According to r²SCAN, NiSn₆Y₂ (Cmmm) has a volume of 24.2 Å^3/atom.